{"formula": "cubic double perovskite Sr2CdWO6", "sg": "Fm-3m, no. 225", "xc": "PET-OMat-S (machine-learned potential)", "E − E(I4/m) [meV/atom]": 56.41}
{"formula": "W4Ni2B", "sg": "Fd-3m, no. 227", "xc": "PBE", "enthalpy of formation [eV/atom]": -0.09}